First-principles data

PBEsol on HSE06 geometries run on SiO2 on InGaZnO4 (both amorphous), O vacancy with added 2 H (charge +4; 6.0 Å into the amorphous InGaZnO4 from the interface; nearest its centre are O at 2.0 Å, O at 2.2 Å and H at 2.3 Å) in a stack (remark: atoms' shifts narrowly missed their lab check; one small model of the interface; includes a wider rearrangement of the stack; an unsure alignment; the passivant doesn't stay bonded at the defect) finished: initial-state O 1s binding-energy shift caused by the defect (one atom 5.1 Å from the defect's centre) = 0.39 eV, initial-state Ga 2p binding-energy shift caused by the defect (one atom 5.4 Å from the defect's centre) = 0.38 eV
r²SCAN run on amorphous Ga2O3 (a-Ga2O3), O atom (bonded to 3 Ga at 1.85 to 1.97 Å), defect-free, melt-quenched sample 5 (remark: such values missed their lab check; a learned potential made the glass) finished: quadrupole coupling C_Q of ¹⁷O = 5.06 MHz, field-gradient asymmetry η = 0.47
LAK on r²SCAN geometries run on amorphous In-Ga-Zn-O (In:Ga:Zn = 1:1:4), Zn atom (with a share of the trapped electrons; neighbours O at 1.96, 1.99 and 2.04 Å; nearest metal Zn at 2.48 Å; 2.11 Å from the defect) at an O vacancy with one H 3.8 Å away (charge -1; as H on metal; the missing O was bonded to 1 In, 1 Ga and 2 Zn; the metals nearest to the vacant site are Zn at 1.6 Å, In at 1.6 Å, Zn at 2.1 Å, Zn at 2.4 Å and Ga at 2.9 Å) (remark: such values missed their lab check; a learned potential made the glass; it may ionize in a larger cell; metals trap two of the electrons, and in HSE06 such forms are almost never as stable as charge +1) finished: quadrupole coupling C_Q of ⁶⁷Zn = 27.8 MHz, field-gradient asymmetry η = 0.13
PBEsol ΔSCF on r²SCAN+rVV10 geometries run on bare Pt(111), surface Pt atom (bonded to 9 Pt, and to N and Ti of the adsorbate; 0.2 Å above the adsorbate-free surface's top heavy atom; one of 2 alike) beside the adsorbed product of the step Ti(NMe2)4 → Ti(NMe2)3* + NMe2*, coverage 0.94 per nm² (remark: its lab check passed, but had no case like this; the program warned about the relaxation's electronic state; the product may have lower forms) finished: core-level Pt 4f7/2 binding energy (from the Fermi level, calibrated to one measured line) = 71.36 eV, core-level Pt 4f7/2 binding-energy shift (relative to the substrate's own line) = 0.30 eV
r²SCAN on HSE06 geometries run on rutile SnO2 (space group P4_2/mnm, no. 136), In–Nb defect pair (InSn–NbSn), charge state +1, total spin 1/2, point group approx. Cs finished: net spin on all the In atoms = -0.01 electrons, net spin on all the Nb atoms = 0.00 electrons, net spin on all the O atoms = 1.03 electrons, net spin on all the Sn atoms = -0.03 electrons
HSE run on near-interface As vacancy in HfO2/GaAs(110), site 5.0 Å inside GaAs from interface 1, where the upper (110) face of GaAs meets HfO2, with 4 Ga nearest neighbours (remark: one site in one model; one charge is only metastable; the defect moves or rebonds away from this site; this method missed its lab check) finished: transition level above valence band of GaAs (-1/-2) = 1.27 eV, transition level below conduction band of GaAs (-1/-2) = -0.02 eV, transition level above valence band of amorphous HfO2 (-1/-2) = 4.70 eV, transition level below conduction band of amorphous HfO2 (-1/-2) = 0.86 eV
r²SCAN+rVV10 run on amorphous Si2N2O with 1.7 NH2, 3.4 OH and 3.4 NH per nm², O atom (bonded to C, and to Si of the surface; accepting an H bond from O) of intact adsorbed MeCHO, coverage 0.85 per nm² (remark: one small patch, and a learned potential made the glass; the surface is metastable, as it has a lower form; at best metastable, as a reacted form is lower) finished: bond length O-C = 1.42 Å, bond length O-Si (to the surface) = 1.70 Å, hydrogen-bond length from H to its acceptor (accepted from O) = 1.96 Å, height above the adsorbate-free surface's top heavy atom = -0.4 Å
r²SCAN run on ZrO2 (space group P21/c), baddeleyite structure, axes a < b < c, β = 99° finished: Bader charge of O (on the site beside 4 Zr and 2 O) = -1.36 e, Bader charge of O (on the site beside 3 Zr) = -1.31 e, Bader charge of Zr (on the site beside 7 O) = 2.68 e
RPBE on r²SCAN geometries run on tetragonal TiAlN2 (space group I4_1/amd, no. 141), Rh diffusion via vacancies, alloy with ordered site occupancy, diffusing atom at a N lattice site, forming a pair with a missing N atom (remark: the same calculation in r2SCAN missed its lab check) finished: activation energy of diffusion at a fixed vacancy concentration = 2.37 eV
ωB97M-V//r²SCAN+rVV10 run on pristine tetragonal SrTiO3(001) with SrO termination, etch step SOCl2(g) → Cl (on 4 Sr) + SOCl (on 1 O and 3 Sr), with the surface's Ti-O, Sr-O, Sr-O and Sr-O parted (SOCl2 breaking its S-Cl bond), 1.21 nm² supercell (remark: not checked against measurements; a higher saddle may lie on the way; a lower path may exist; the path starts from an adduct; the saddle covers only a later part of the step; the saddle may be that of another motion) finished: activation barrier (from the start of the path) = 0.10 eV, transition-state energy (relative to the separated reactants) = -4.15 eV, overall barrier (largest rise from any state to a later one) = 0.10 eV
rev-vdW-DF2 run on Q³ α-cristobalite SiO2(101) surface (4.9 SiOH nm⁻²), band of the symmetric Mo-O stretch of OH bonded to Mo (mixed with the motion of the slab's own bonds; one mode per cell) at the reacting site after the step O-MoCl3(OH)* + H2O → O-MoCl2(OH)2* + HCl (earlier: MoCl5 binds at O-H and loses Cl as HCl, then H2O replaces the grafted group's Cl with OH, releasing HCl), 1.6 nm² surface cell (remark: not checked against measurements; the product may have lower forms; less sure, as it couples to atoms that were held) finished: infrared intensity (per cell, field normal to the surface) = 0.8 km/mol
LAK ΔSCF on r²SCAN geometries run on amorphous In-Ga-Zn-O (In:Ga:Zn = 2:1:1), In atom (neighbours O at 2.12, 2.18, 2.21 and 2.31 Å; H at 1.74 Å; nearest metal Ga at 3.02 Å; 1.74 Å from the defect) at an O vacancy with one H 2.1 Å away (charge -1; as H on metal; the missing O was bonded to 2 In and 1 Ga; the metals nearest to the vacant site are Ga at 1.5 Å, In at 1.7 Å, In at 2.3 Å, Ga at 3.8 Å and In at 3.9 Å) (remark: not checked against measurements; a learned potential made the glass; metals trap two of the electrons, and in HSE06 such forms are almost never as stable as charge +1; without the cell's charged background, about 0.2 eV higher per unit of positive charge) finished: core-level In 3d binding-energy shift (relative to its element's mean in the defect-free film) = 0.08 eV
r²SCAN run on an extra B atom in amorphous WSi2, mean over cells, without zero-point energy (remark: not checked against measurements; a site's energy may be too low, if the glass itself settled; the glass itself settled at a site, which makes this unsure; a most stable site has a host atom moved to another place, and a lower one may have been missed; for H in metallic glasses such barriers are mostly above the measured ones; a learned potential made the glass) finished: activation energy of diffusion = 2.02 eV
r²SCAN+rVV10 with HSE06 band edges run on tetragonal MgZnSe2 (space group P-4m2, no. 115), S-on-Se substitution (SSe), ordered phase of the alloy finished: only stable charge = 0.00 e
rev-vdW-DF2 run on cyclo[CCCCHCH] adsorbed on Ru (10-15) pre-dosed with 8.9 O per nm², supercell area of 1.35 nm² (remark: the layer rearranges into a higher form than its reference, and a lower one may exist; the search may have missed a lower arrangement of the layer) finished: shortest bond from adsorbate C to surface Ru = 1.96 Å, longest C-C bond length within the adsorbate = 1.48 Å, C-H bond length within the adsorbate = 1.09 Å
DD-PBE0 on HSE06 geometries run on HfZrO4 (space group Pc, no. 7), Al–W defect pair (AlZr–WHf), ferroelectric orthorhombic phase with alternating (001) planes of Hf and Zr, q = +2, S = 1/2, near-C1 symmetry finished: net spin on all the Al atoms = -0.01 electrons, net spin on all the Hf atoms = -0.01 electrons, net spin on all the O atoms = 1.02 electrons, net spin on all the W atoms = 0.00 electrons, net spin on all the Zr atoms = -0.01 electrons
transition-state theory on RPBE//r²SCAN+rVV10 run on clean Ge(001)-(2×1), reaction SnH4(g) → SnH3* + H* (dissociative adsorption; SnH3 goes to the Sn atom and H to the Ge atom) at the two atoms of one dimer (bare Ge and bare Sn), 2.56 nm² supercell (remark: r2SCAN+rVV10 missed its lab check on barriers; one fragment hasn't reached its own site) finished: log10 of the rate of crossing the barrier in s⁻¹ (from the gas at 1 Torr, per free site, 300 °C) = 0.2, log10 of the rate of crossing the barrier in s⁻¹ (from the gas at 1 Torr, per free site, 400 °C) = 0.6, log10 of the rate of crossing the barrier in s⁻¹ (from the gas at 1 Torr, per free site, 500 °C) = 0.9
HSE06-D3(BJ)//r²SCAN+rVV10 run on silicon (100) surface in the 2×1 reconstruction with one hydrogen atom at each end of every dimer, etch step H(g) → H (on the site's neighbour Si), with none of the surface's bonds parted, though Si-Si is stretched to 2.9 Å (the first reaction of H• near the C-Si back bond of (*Si)2(*SiH)CH; C in place of the reacting Si atom), cell area 1.18 nm² (remark: not checked against measurements) finished: reaction energy (from the separated reactants to the product) = -1.00 eV
harmonic transition-state theory on RPBE//rev-vdW-DF2 run on NH3* dissociation to NH2* + H* on PF3/Ir(111) with 2.9 PF3 species/nm², supercell area of 1.03 nm² (remark: any barrier to entering the layer is left out) finished: log10 of the reaction probability per collision from the gas (300 °C, if the layer doesn't block it) = -8.2
LAK on r²SCAN geometries run on amorphous In-Ga-O with In:Ga = 1:1, O atom (bonded to 2 In and 2 Ga; 2.35 Å from the defect) at an O vacancy (charge 0; the missing O was bonded to 3 In and 1 Ga; nearest metals Ga at 1.5 Å, In at 2.0 Å, In at 2.4 Å, In at 2.5 Å and Ga at 3.5 Å) (remark: such values missed their lab check; a learned potential made the glass) finished: quadrupole coupling C_Q of ¹⁷O = 3.26 MHz
ωB97M-V/C-PCM//B3LYP-D4 run on the aqueous cleavage of the Ge-O bond of GeH2(GeH3)-OH (a cluster model of germanium) by acid hydrolysis with H3O⁺, 3 further explicit waters, etchant at 1 mol/L, associative path (remark: this method missed its lab check; no saddle was found, so a constrained structure stands in for it) finished: Gibbs energy of the first transition state relative to the separated reactants (Ge-O forms, 25 °C) = 42.5 kJ/mol, Gibbs energy of the second transition state relative to the separated reactants (Ge-O breaks, 25 °C) = 38.6 kJ/mol
B2GP-PLYP-D3(BJ)//ωB97X-D3(BJ) run on gas-phase dissociative ionization e⁻ + MnCp(CO)2(CNMe) → MnCp(CO)(CNMe) + CO⁺ + 2 e⁻, CNMe: methyl isocyanide (remark: this method's mean absolute error is over its lab check's limit; the double hybrid and the other functionals disagree; a ground state's spin is unsure; spin-contaminated) finished: thermochemical threshold energy at 0 K = 17.62 eV
rev-vdW-DF2 run on Al(CH3CH(CH2)CH3)2(N(CH3)2) adsorbed on Al-terminated D023-ZrAl3(110) (remark: this method missed its lab check on binding energies; some starts fell apart, so it may be short-lived) finished: harmonic free energy of adsorption at 10 Pa (200 °C) = -0.50 eV, harmonic free energy of adsorption at 10 Pa (300 °C) = -0.19 eV, harmonic free energy of adsorption at 10 Pa (400 °C) = 0.12 eV
HSE run on tetragonal ZrSiO4 (space group I4_1/amd, no. 141), La–Y defect pair (LaZr–YZr), charge 0, spin 1, about C1 symmetry, nucleus: Y with 8 O at 2.20 to 2.62 Å, part of the defect, 6.04 Å from the atom with the most spin (remark: the defect's images may have set the spin's place) finished: net spin on the atom (in its Voronoi cell) = -0.004 electrons, net s spin on the atom (in its PAW sphere) = -0.002 electrons, net d spin on the atom (in its PAW sphere) = -0.005 electrons, net f spin on the atom (in its PAW sphere) = 0.002 electrons
GGA-PBEsol run on cubic KTaO3 (space group Pm-3m, no. 221), cubic perovskite lattice, sheared along [1-10] on the (110) plane, other strains unconstrained (remark: past the first instability in r2SCAN) finished: true shear stress (at 21% shear strain) = 29.0 GPa, true shear stress (at 24.5% shear strain) = 30.5 GPa, true shear stress (at 28% shear strain) = 31.2 GPa, true shear stress (at 31.5% shear strain) = 31.0 GPa, true shear stress (at 35% shear strain) = 30.4 GPa
harmonic transition-state theory on RPBE//rev-vdW-DF2 run on formation of CH3CH(CH3)CH3* and RuCl3* from Ru(CH3CH(CH2)CH3)Cl3* and H* on the Al/Ru-terminated (110) facet of RuAl finished: log10 of the forward rate constant in s⁻¹ (200 °C, per site at unit coverages) = 4.5, log10 of the forward rate constant in s⁻¹ (300 °C, per site at unit coverages) = 6.1, log10 of the forward rate constant in s⁻¹ (400 °C, per site at unit coverages) = 7.3, log10 of the backward rate constant in s⁻¹ (300 °C, per site at unit coverages) = 6.9
PBEsol on rescaled r²SCAN geometries run on Al3Ir (space group P63/mmc), free-standing 1.6 nm diameter [2-1-10] nanowire, 56 atoms per repeat, as Al42Ir14, 300 K, current along the wire (remark: not checked against measurements; partly reconstructed from the ideal cut; a slightly lower magnetic state may exist) finished: ballistic conductance = 7.43 G₀, ballistic conductance per cross-sectional area = 0.287 ×10¹⁵ S/m², ratio to the bulk's ballistic conductance per area = 1.07, ratio to the bulk's conductivity (at the same constant relaxation time) = 0.668
PBEsol on r²SCAN geometries run on hexagonal Ta5N6 (space group P6_3/mcm, no. 193), migration of the Ge interstitial (remark: not checked against measurements; a lower path may be missing; may be a little too low, as the path may rely on the cell's periodic images) finished: migration barrier (within the (001) plane) = 3.56 eV, upper bound on the migration barrier (in all three dimensions) = 7.27 eV, solution energy at the highest saddle (against bulk Ge) = 7.80 eV
r²SCAN run on diffusion of Co along the coincidence interface between Cu(111) and N-terminated TiN(111), 4:3 heterointerface supercell, azimuthal angle 30°, misfit strain of -2.4% and -2.4% accommodated in TiN (remark: this method missed its lab check; an idealized interface) finished: segregation energy from its most stable site in bulk Cu (negative if bound) = -0.29 eV
LAK on r²SCAN geometries run on amorphous In-Ga-Zn-O (In:Ga:Zn = 3:1:1), In atom (bonded to 6 O; 3.59 Å from the defect) at an O vacancy (charge 0; the missing O was bonded to 2 In, 1 Ga and 1 Zn; nearest metals Ga at 1.4 Å, In at 2.0 Å, In at 2.2 Å, Zn at 2.6 Å and Ga at 3.2 Å) (remark: such values missed their lab check, which had only other elements; a learned potential made the glass; it may ionize in a larger cell) finished: quadrupole coupling C_Q of ¹¹⁵In = 268 MHz
r²SCAN run on anatase (TiO2), Mg–Y defect pair (MgTi–YTi), charge -1, atom: Y with 6 O at 2.12 to 2.27 Å, part of the defect finished: Bader charge of Y (ground state) = 2.22 e
r²SCAN run on amorphous In-Ga-O with In:Ga = 1:2, 13 O atoms (those within 4 Å of the defect) at an O vacancy (charge +2; the missing O was bonded to 2 Ga; nearest metals Ga at 2.2 Å, Ga at 2.7 Å, Ga at 2.9 Å, In at 3.4 Å and In at 3.5 Å) (remark: not checked against measurements; a learned potential made the glass; without the cell's charged background, about 0.2 eV higher per unit of positive charge) finished: mean initial-state O 1s binding-energy shift (relative to the same atoms without the defect) = 0.23 eV